Compound  Symmetry  System  Functional  Remark  Smallest-magnitude principal value of the ¹⁷⁷Hf hyperfine tensor [MHz]  ¹⁷⁷Hf principal hyperfine coupling constant (middle by magnitude) [MHz]  ¹⁷⁷Hf HFC principal value Aii (greatest in magnitude) [MHz]
monoclinic hafnium dioxide  P2₁/c, no. 14  (In_{Hf}–Sc_{Hf}) defect complex, charge -1, spin 1/2, about C1 symmetry, nucleus: Hf with 7 O at 2.02 to 2.28 Å, 4.63 Å from the atom with the most spin  DFT-HSE06  a lower, rearranged state exists; the isotropic part lacks core polarization  6.70  6.79  9.36